| formula | system | experiment | method | workfunction [eV] |
|---|---|---|---|---|
| paramontroseite O2V (100) surface | slab thickness = 18.5 Å | O2V (P21/c): work function = 4.81 eV | HSE06 | 6.93 |